First-principles data

the perovskite modification of NaTaO$_3$ (SG Pnma, relaxed to σ$_{ij}$ = 0, pseudocubic a ≤ b ≤ c, one domain, 0 K, fixed strain) was studied in GGA-PBEsol (remark: the same calculation in r2SCAN+rVV10 missed its lab check; the soft mode is very sensitive to the pseudopotentials), where its static ε$_r$ (E ∥ a) equals 172, its static dielectric tensor component ε$_{bb}$ equals 172 and its static relative permittivity along the c axis equals 165.

Within rev-vdW-DF2//r²SCAN+rVV10, the reaction MoCl5 → MoCl4* + Cl* at a full inhibitor layer of methanethiol (bound by MeSH → CH3S* + ½ H2; 7.8 per nm²), less one molecule per cell, on clean Mo(110) (supercell area of 1.54 nm²) (remark: not checked against measurements; from a constrained structure, not a true saddle; the inhibitors move aside, over an unknown barrier) is found to have a TS energy relative to separated reactants of -1.11 eV.

Within PBE0-D3(BJ)//ωB97X-D3(BJ), the gas-phase dissociation Bi(vinyl)2 → Bi(vinyl) + C2H3 (remark: not checked against measurements) is found to have a bond strength (BDE, 0 K) of 2.19 eV.

Within RPBE//rev-vdW-DF2, SiCl(CH$_3$)$_2$ adsorbed on the Cu(111) surface (remark: the same calculation in rev-vdW-DF2 missed its lab check) is found to have an E$_{form}$ using CH$_4$, SiH$_4$, HCl and H$_2$ gases as references of 0.18 eV.

The band of the scissor of NH2 bonded to Si (3 modes per cell) at the reacting site before the step N-H* + Hf(OMe)4 → N-Hf(OMe)3* + MeOH on (0001)-oriented β-Si$_3$N$_4$ with 6.0 NH$_2$ and 6.0 NH surface species per nm² (simulation cell of 1.5 nm²) was studied in r²SCAN+rVV10 (remark: such values missed their lab check in r2SCAN+rVV10), where its harmonic vibrational frequency of the band's lowest mode equals 1523 cm⁻¹, its upper end of the band's harmonic frequency range equals 1533 cm⁻¹, its harmonic frequency ω seen with the IR field perpendicular to the surface plane equals 1533 cm⁻¹ and its harmonic frequency ω as probed by a surface-parallel IR field equals 1525 cm⁻¹.

SF$_4$ adsorbate on a clean NiAl(110) substrate (molecularly adsorbed at 1.08 per nm²) was studied in r²SCAN+rVV10 (remark: at best metastable, as a reacted form is lower in r2SCAN+rVV10), where its smallest interatomic distance between non-bonded adsorbate S and surface Ni atoms equals 3.31 Å and its largest Δr(S–F) upon adsorption equals 0.020 Å.

Within transition-state theory on rev-vdW-DF2//r²SCAN+rVV10, the reaction Hf(NMe2)4 → Hf(NMe2)3* + NMe2* (Hf(NMe2)4 = tetrakis(dimethylamido)hafnium) at a full inhibitor layer of methanesulfonic acid (bound by MeSO3H → CH3SO3* + ½ H2; 6.1 per nm²), less one molecule per cell, on clean W(110) (at a gas pressure of 10 Pa, in a 1.48 nm² simulation cell) (remark: not checked against measurements; a lower path may exist; from a constrained structure, not a true saddle; its electronic state is in doubt; the inhibitors move aside, over an unknown barrier; with estimated vibrations) is found to have a log10 of the rate constant from the adsorbed state in s⁻¹ at 250 °C of -25.4.

Cr on Hf's site in monoclinic HfO2 in P21/c (charge +1, spin 1/2, about C1 symmetry, nucleus: Hf with 7 O at 2.02 to 2.25 Å, 3.1 Å from the atom with the most spin) was studied in r²SCAN on HSE06 geometries, where its net spin within the atom's Voronoi cell equals 0.006 electrons.

the gas-phase dissociative electron attachment e⁻ + Ga(OMe)2 → Ga(OMe) + OCH3⁻ was studied in PBE0-D3(BJ)//ωB97X-D3(BJ) (remark: not checked against measurements), where its thermochemical threshold at 0 K equals 0.07 eV.

Within ωB97M-V without VV10//ωB97X-D3(BJ), gaseous CrO2I2 (name: diiododioxochromium) (remark: not checked against measurements) is found to have an isotropic static electronic polarizability of 16.9 Å³.

An H atom (neighbours Ga at 1.75 Å (which has 4 O), In at 2.00 Å (4 O); nearest O at 2.41 and 2.52 Å) at interstitial H (charge -1; as H on metal; nearest metals Ga at 1.8 Å, In at 2.0 Å, Zn at 2.3 Å, Ga at 2.9 Å and In at 3.2 Å) in InGaZnO$_4$ in the amorphous state was studied in r²SCAN (remark: such values missed their lab check, which had only other elements; a learned potential made the glass; usually not the lowest form at this charge; includes a lasting rearrangement of the glass), where its ²H quadrupolar coupling constant (C_Q) equals 0.051 MHz and its asymmetry parameter of the nuclear quadrupole interaction equals 0.13.

A Si atom (in C2H9N2Si; bonded to N and 2 C, and to O of the surface) of the adsorbed product of the step O-SiMe2(NMe2)* + N2H4 → O-SiMe2(NHNH2)* + HNMe2 (earlier: SiMe2(NMe2)2 binds at O-H and loses NMe2 as HNMe2) on hydroxylated α-cristobalite SiO$_2$(101) (single silanols, 4.9 OH/nm²) (adsorbed at a surface density of 0.61 × 10¹⁴ per cm²) was studied in PBEsol ΔSCF on r²SCAN+rVV10 geometries (remark: its lab check passed, but had no case like this; the product may have lower forms), where its BE(Si 2p3/2) relative to E$_{vac}$ of the surface prior to adsorption (single-line experimental calibration) equals 106.86 eV and its E$_B$(Si 2p3/2) − E$_B$(substrate Si 2p3/2) equals -1.54 eV.

Within r²SCAN+rVV10//rev-vdW-DF2, NO(ads) on Ir(211) (A = 1.09 nm²) is found to have an average E$_{ads}$ at 0.9 adsorbates/nm², negative for exothermic adsorption of -3.02 eV, an average E$_{ads}$ at 3.7 adsorbates/nm², negative for exothermic adsorption of -2.95 eV, an average E$_{ads}$ at 5.5 adsorbates/nm², negative for exothermic adsorption of -2.74 eV, an average E$_{ads}$ at 7.3 adsorbates/nm², negative for exothermic adsorption of -2.55 eV, an average E$_{ads}$ at 9.1 adsorbates/nm², negative for exothermic adsorption of -2.47 eV and an average E$_{ads}$ at 11.0 adsorbates/nm², negative for exothermic adsorption of -2.35 eV.

The etch step *RuO + *Cl → RuOCl(g) (the Ru is an adatom, and takes Cl from the terrace) on Ru(0001) bearing 6.0 terrace Cl per nm² (cell area 1.01 nm²) was studied in rev-vdW-DF2//r²SCAN+rVV10 (remark: not checked against measurements; a structure isn't fully relaxed; its electronic state is in doubt; other bonds change too; the open-shell product is less sure), where its E$_{rxn}$ to the isolated products equals 4.38 eV and its E$_{des}$ of the product from its lowest-energy adsorbed state found equals 5.17 eV.

AlN (wurtzite, overall cation-site occupancy: Mg 12.5%, Zr 12.5%, adjacent basal planes filled with dopants in turn) (Al$_{36}$Mg$_6$Zr$_6$N$_{48}$ supercell, zero stress) was studied in DFT-LDA, where its ε$_⊥$^S (static, E ⊥ c) equals 9.56 and its low-frequency dielectric constant for E ∥ c, clamped cell equals 10.57.

Within r²SCAN + Boltzmann transport, CsCl-type RhAl(110) with one adsorbed S atom per cell (100 Å² surface cell) (remark: this method missed its lab check on pure metals; a wider cell would probably scatter more) is found to have a complement of the specularity parameter, 1 - p (0 for specular scattering) of 0.319, a thickness-normalized surface resistivity contribution, Δρ·t per surface, thick film, current-direction average of 9.03 μΩ cm nm, a resistivity increase due to surface scattering times film thickness, per surface, for thick films carrying current along [001] of 10.28 μΩ cm nm, a resistivity increase due to surface scattering times film thickness, per surface, for thick films carrying current along [1$\bar{1}$0] of 7.84 μΩ cm nm, a σ$_{diff}$ per defect of 21.8 Å² and an increase in ρt over the clean surface, normalized to 1 defect per nm² of 6.16 μΩ cm nm.